DFT results

r²SCAN+rVV10 gives Si interstitial within a freestanding 2H-MoTe2 monolayer (remark: such values missed their lab check) a (0/1+) level relative to the valence band maximum of -0.22 eV, a (0/1+) level's depth below the conduction band minimum of 1.39 eV, an ε(+1/0) − E_vac of -5.30 eV, a (1-/0) level relative to the valence band maximum of 1.40 eV, a (1-/0) level's depth below the conduction band minimum of -0.23 eV and an ε(0/-1) − E_vac of -3.67 eV. transition-state theory on r²SCAN+rVV10 predicts that the reaction Si-CH3 + H2 → Si-H + CH4 of one molecule with one Si-CH3 bond in Si27C18O45H54 model of organosilicate glass (SiCOH) with a methyl-to-silicon ratio of 2:3 (attack on Si bonded to 3 O and 1 C, cleaving one typical 1.84 Å bond to C that carries 3 H and 1 Si, at 110°, 110° and 111° to that bond) (remark: not checked against measurements; the glass is a bond-switching model; other bonds change too; no tunnelling or back reaction) has a lg A at 25 °C (prefactor A in s⁻¹, incl. ZPVE contribution) of 8.6, a log₁₀ of the elementary-step rate constant in s⁻¹ once the molecule has reached the bond, at 400 °C of -14.3, a log10(r/s⁻¹) for the per-bond rate r at 400 °C and an equilibrium gas pressure of 1 bar of -16.1, a lg A at 400 °C (prefactor A in s⁻¹, incl. ZPVE contribution) of 8.6, a log₁₀ of the elementary-step rate constant in s⁻¹ once the molecule has reached the bond, at 900 °C of -4.7 and a log10(r/s⁻¹) for the per-bond rate r at 900 °C and an equilibrium gas pressure of 1 bar of -6.4. transition-state theory on r²SCAN+rVV10 (no better than guessing on published processes) predicts that the initial uptake of tetrakis(dimethylamido)hafnium after the inhibitor 3-hexyne (100 Pa; a layer with a one-molecule gap in each cell wherever it stays) on clean W(110) vs. amorphous HfO2 with 6.7 OH/nm² (precursor gas at 10 Pa) (remark: this method missed its lab check on sticking probabilities; first steps on ideal surfaces, not a film's selectivity; one patch of a glass that a learned potential made; this approach missed its lab check on selectivity; uptake on W(110) is rough) has a log10 of the relative uptake rate on W(110) versus HfO2 at 150 °C of -7.4, a log10 of the relative uptake rate on W(110) versus HfO2 at 250 °C of -8.1 and a log10 of the relative uptake rate on W(110) versus HfO2 at 350 °C of -8.4. rev-vdW-DF2 predicts that a parallel bilayer of GaS on H-MoTe2 in AbA AbbA stacking (sites lettered from the bottom, anions in capitals, strained to a common lattice) (remark: not checked against measurements; sensitive to the choice of valence shells) has an energy relative to AbA BccB stacking of 74.95 meV per unit cell and a vdW gap d_vdW (atomic plane to atomic plane) of 3.945 Å. transition-state theory on optB88-vdW//r²SCAN+rVV10 gives the reaction O-[C6H11]* + MoCl5 → O-MoCl4* + [C6H11]Cl at a full inhibitor layer of 3-hexyne (bound by hexyne + H* → C6H11*; 2.7 per nm²) on amorphous MoO3 with 4.1 × 10¹⁴ OH/cm² (model of Mo native oxide) (1.46 nm² periodic slab, gas held at 10 Pa) (remark: not checked against measurements; a structure isn't fully relaxed; from a constrained structure, not a true saddle; one patch of a glass that a learned potential made; with estimated vibrations) a log10(k/s⁻¹) from the adsorbed state at 400 °C of -9.0. r²SCAN+rVV10//rev-vdW-DF2 predicts that atomic Cl adsorbed on Ir(111) precovered with 6.8 Cl per nm² (1.03 nm² cell) (remark: the same calculation in rev-vdW-DF2 missed its lab check on clean surfaces) has an energy of adsorption (negative = exothermic) of -3.02 eV and a coverage-induced change in adsorption energy from the clean surface (positive if weaker) of 0.38 eV. HSE06 on r²SCAN+rVV10 geometries gives Sr-doped polar orthorhombic HfO2 (Pca2₁) with Sr on 3.12% of cation sites and charge-compensating vacancies on 1.56% of O sites ((111)-oriented film at -3% epitaxial strain, biaxial, one Hf31SrO63 special quasirandom structure, uniform switching through the Pbcm phase, oxygen ions passing through the cation planes) (remark: not checked against measurements) a polarization reversal barrier of 151.2 meV per formula unit. HISS + transition-state theory with r²SCAN prefactors gives an O vacancy in amorphous InGaZnO4 (168-atom sample no. 2) (remark: a learned potential made the glass; not checked against measurements) a log10 of the defect diffusion coefficient in cm²/s for charge state +2 at 100 °C of -21.2, a log10 of the defect diffusion coefficient in cm²/s for charge state +2 at 200 °C of -16.9, a log10 of the defect diffusion coefficient in cm²/s for charge state +2 at 300 °C of -14.2 and a log10 of the defect diffusion coefficient in cm²/s for charge state +2 at 400 °C of -12.4. ωB97M-V//ωB97X-D3(BJ) predicts that the gas-phase dissociative electron attachment e⁻ + SiH2(NH2)2 → SiH(NH2)2 + H⁻ (remark: not checked against measurements) has a 0 K thermochemical threshold energy of 3.23 eV. binary-encounter-Bethe (BEB) theory on Hartree-Fock orbitals with an ωB97M-V threshold predicts that gaseous Ir(C5Me5) (name: (pentamethylcyclopentadienyl)iridium) (remark: not checked against measurements; Hartree-Fock's electronic state may differ from DFT's; a ground state's spin is unsure) has a maximum total ionisation cross section by electron impact of 30.4 Å² and an E(σ_max) for electron-impact ionization of 72 eV. r²SCAN-D4//ωB97X-D3(BJ) predicts that the gas-phase dissociative electron attachment e⁻ + GeCl3(SMe) → GeCl2(SMe)⁻ + Cl (remark: not checked against measurements) has a 0 K thermochemical threshold energy of 0.48 eV. r2SCAN meta-GGA predicts that H interstitial in amorphous Ga-Zn-O (Ga:Zn = 1:5) (sample #7, 150 atoms) (remark: a learned potential made the glass; not checked against measurements) has an E_mean over all O sites − E_min (lowest found), charge state +1 of 0.84 eV and a standard deviation of the energy distribution over all O sites, +1 charge state of 0.36 eV. DD-PBE0 predicts that an interstitial H2 molecule in amorphous In-Ga-Zn oxide (In:Ga:Zn = 3:1:2) (remark: a learned potential made the glass; not checked against measurements) has a standard deviation across sites adjoining voids of the lowest barrier height ΔE‡ for one-step conversion of H2 to M–H plus hydroxyl (net charge 0) of 0.24 eV and a standard deviation of the lowest single-hop H2 migration barrier over void-adjacent sites in charge state 0 of 0.46 eV. HSE06-D3(BJ)//r²SCAN+rVV10 gives the reaction MoCl5 → MoCl4* + Cl* at a full inhibitor layer of methanesulfonic acid (bound by MeSO3H + OH* → CH3SO3* + H2O; 3.6 per nm²), less one molecule per cell, on a-Al2O3 slab with 7.2 surface OH per nm² (1.11 nm² supercell) (remark: not checked against measurements; one patch of a glass that a learned potential made; the slab has a lower form) a reaction energy from the separated reactants to the adsorbed products of -1.84 eV. RPBE + a wind-force scattering model predicts that the exchange of a solute Ni atom with a neighboring Cu vacancy in Cu (Fm-3m, cubic) (jump vector (0, 0.5, 0.5) in fractional coordinates, jump length 2.53 Å) (remark: the same calculation in r2SCAN missed its lab check) has a wind effective charge–resistivity product K for current along the hop direction (negative if the atom is pushed with the electrons) of -164 micro-ohm cm. r²SCAN on HSE06 geometries gives substitutional Ni in Si (charge +1, spin 1/2, about C3v symmetry, nucleus: Si with 4 Si at 2.35 to 2.37 Å, 3.92 Å from the atom with the most spin, mean of 3 alike) (remark: sensitive to the k-mesh) a Voronoi spin population of the atom of 0.034 electrons. GGA-PBEsol predicts that migration of the Al interstitial in GaP (path: the lowest for long-range travel, charge +1) (remark: a rival form or path lies close; not checked against measurements) has a minimum eigenvalue of ΔPij = Pij(saddle) − ⟨Pij(ground state)⟩, averaged over orientations, P being the elastic dipole tensor (positive for expansion) of -1.8 eV, a middle principal value of the elastic dipole difference between the transition state and the orientational average of the ground state, positive for expansion of -1.8 eV and a largest eigenvalue of ΔPij = Pij(saddle) − ⟨Pij(ground state)⟩ averaged over orientations (positive for lattice expansion) of 8.7 eV. scalar-relativistic r²SCAN predicts that an isolated system of one neutral hafnium atom and one neutral tantalum atom (lowest electronic state found, head-on collision, vs. center-of-mass energy) (remark: not checked against measurements) has a minimum approach distance at an energy of 300 eV of 0.969 Å, a minimum approach distance at an energy of 1000 eV of 0.749 Å and a minimum approach distance at an energy of 3000 eV of 0.572 Å. r2SCAN meta-GGA predicts that a Zn atom (bonded to 4 O at 1.87 to 2.06 Å) in amorphous InGaZnO_x (In/Ga/Zn molar ratio 1/3/2) (defect-free, melt-quenched sample 3) (remark: such values missed their lab check; a learned potential made the glass) has a ⁶⁷Zn quadrupole coupling constant (C_Q) of 26.6 MHz and an asymmetry parameter of the nuclear quadrupole interaction of 0.77. RPBE + transition-state theory with r²SCAN vibrations gives the Al adatom on Al/Cu-terminated D513 Cu2Al3(10-10) (most stable bulk-truncated termination) (remark: the same calculation in r2SCAN missed its lab check on pure metals' adatoms; this ideal face wouldn't be stable in equilibrium) a log10 of the surface-defect hopping diffusivity in cm²/s at 300 °C, parallel to [010] of -9.5. harmonic transition-state theory on r²SCAN+rVV10//rev-vdW-DF2 predicts that the reaction Ru(PhEt)(chd)* → Ru(cyclo[C(CHCH3)CHCHCHCHCH])(chd)* + H* on Ru(0001) precovered with 7.5 NH per nm² (1.59 nm² cell, PhEt: ethylbenzene, chd: 1,3-cyclohexadiene) (remark: the same calculation in rev-vdW-DF2 missed its lab check on clean surfaces' barriers; any barrier to entering the layer is left out; may be too fast, as any rise to the separated fragments isn't counted) has a log10 of the reactive sticking coefficient at 300 °C, neglecting site blocking by the layer of 0.0. HSE06 on r²SCAN geometries gives an H atom (nearest O at 0.994 and 2.52 Å; its O has Ga at 1.86 Å (which has 5 O), In at 2.14 Å (5 O)) at interstitial H (charge 0; as a hydroxyl; nearest metals Ga at 2.1 Å, Ga at 2.4 Å, In at 2.7 Å, Ga at 2.7 Å and Ga at 3.3 Å) in amorphous indium gallium oxide with an atomic In:Ga ratio of 1:5 (remark: not checked against measurements; a learned potential made the glass; this form is never the stable one in HSE06) a ¹H Fermi contact hyperfine coupling of -15.8 MHz, a principal value of A(¹H) with the smallest magnitude of 28.5 MHz, an intermediate-magnitude principal value of the ¹H hyperfine tensor of -35.1 MHz and a ¹H hyperfine interaction along the principal axis of strongest coupling of -40.8 MHz. r²SCAN+rVV10 gives the etch step (*O)3Zr(OH) + HCl(g) → (*O)3ZrCl + H2O(g) (HCl replacing OH; Zr in place of the reacting Si atom) on single-silanol-terminated (101) surface of α-cristobalite SiO2 with a hydroxyl density of 4.9 nm⁻² (1.63 nm² surface cell) (remark: the saddle covers only a later part of the step; the saddle may be that of another motion) an out-of-plane dipole change per cell at the transition state (relative to the surface before reaction, positive outwards) of 0.08 e Å. r²SCAN+rVV10 predicts that Er-doped polar orthorhombic Hf0.5Zr0.5O2 (Pca2₁) with Er on 6.25% of cation sites and charge-compensating vacancies on 1.56% of O sites (stress-free, single Hf15Zr15Er2O63 special quasirandom structure, collective polarization reversal through the Pbcm intermediate with oxygen crossing the cation planes) has a mean displacement of the anion sublattice relative to the cation sublattice of 0.706 Å and an average dynamical charge per anion along the switching path of -2.02 e. r²SCAN+rVV10 predicts that Co(0001) with adsorbed SiI4 and no other surface species or termination layer (coverage 1.19 per nm², reacted: split into Si (on Co) and 4 × I (on Co), 4 I-Si bonds opened) has a Bader net charge of the original adsorbate of -0.93 e, a change in work function on adsorption (ΔΦ) of -0.60 eV and an absolute value of the Hirshfeld magnetic moment on the adsorbate of 0.01 Bohr magnetons. HSE06 hybrid DFT predicts that a stack of Si3N4 on the polar faces of GaN (interface #1, Si3N4 in contact with the (0001) Ga face of GaN) (remark: one small model of the interface; this method missed its lab check) has an energy by which the VBM of amorphous Si3N4 lies below the VBM of GaN of -0.53 eV and a conduction-band discontinuity ΔEc, amorphous Si3N4 minus GaN of 1.76 eV. r2SCAN meta-GGA predicts that an O atom (bonded to 2 In and 1 Ga; 3.27 Å from the defect) at interstitial H (charge -1; as a hydroxyl; nearest metals Ga at 2.5 Å, In at 2.7 Å, In at 3.0 Å, In at 3.0 Å and In at 3.3 Å) in amorphous InGaZnO_x (In/Ga/Zn molar ratio 3/1/1) (remark: such values missed their lab check; a learned potential made the glass; it may ionize in a larger cell; metals trap two of the electrons, and in HSE06 such forms are almost never as stable as charge +1; includes a lasting rearrangement of the glass) has a C_Q(¹⁷O) of -3.30 MHz and an asymmetry parameter of the nuclear quadrupole interaction of 0.69. r²SCAN+rVV10 on rev-vdW-DF2 geometries predicts that an ordered monolayer of the phosphonic acid C11H25O4P (R-PO(OH)2 → RPO3H* + H*, R = 11-hydroxyundecyl, H* on a surface anion) on (001) face of bare monoclinic HfO2 (molecular coverage 3.79 nm⁻², 1 per periodic cell) (remark: this kind of calculation missed its lab check; such changes were mostly too negative; includes a rearrangement of the surface) has a coating-induced vacuum level shift without band bending of -1.52 eV. GGA-PBEsol predicts that interstitial O in AuAl2 (Fm-3m) (remark: not checked against measurements) has a ΔEf relative to the most stable O site (Au-rich limit set by E_f = 0 for a native defect) of 0.00 eV, a ΔEf relative to the most stable O site (Al-rich limit set by E_f = 0 for a native defect) of 0.81 eV and a defect formation energy relative to the lowest-energy O site, with chemical potentials halfway between their extremes of 0.00 eV. HSE06 on r²SCAN geometries predicts that a Ga atom (bonded to 4 O; 3.01 Å from the defect) at an O vacancy holding two H (charge +2; as one H on metal and a hydroxyl; the missing O was bonded to 1 In, 1 Ga and 2 Zn; nearest metals In at 1.8 Å, Zn at 2.0 Å, Zn at 2.2 Å, Ga at 2.4 Å and Zn at 3.6 Å) in amorphous InGaZnO_x (In/Ga/Zn molar ratio 2/1/1) (remark: such values missed their lab check; a learned potential made the glass; the sign means little, as η is near 1) has a NQCC C_Q for Ga-71 of -9.3 MHz. HISS gives interstitial H paired with the vacancy in Ge (μ_tot(q = -2) = 1 μB, μ_tot(q = -3) = 0 μB) (remark: the carrier changes its orbital on the way; from an extrapolated curve; such barriers missed their lab check, and real ones can be far lower) a classical barrier to hole trapping by the defect in charge state -3, from configuration-coordinate curves of 0.79 eV. r2SCAN meta-GGA gives interstitial H paired with interstitial F in monoclinic ZrO2 (P21/c, monoclinic) (charge +1, C1 symmetry, atom: the defect's H, with 1 O and 1 Zr as neighbours) an O–H–Zr bond angle of 67 °, a H...O separation to the closest acceptor toward which the O-H bond is directed of 1.86 Å, an oxygen–oxygen distance from the donor to the closest acceptor that its O–H bond points towards of 2.52 Å and an O–H···O bond angle for the closest acceptor that O–H points towards of 122 °.